First-principles data

formula	symmetry	system	functional	computed energy gap of the photodiode's absorbing layer [eV]
AgNa₃O₂	#72	wavelength: 248, thickness: 2000, diameter: 50, bias: 3, gap: HSE06, bands: semilocal	HSE06, with r2SCAN's spin-orbit correction	2.27
Ga₂BaSe₄	#66	-	HSE06, with r2SCAN's spin-orbit correction	2.67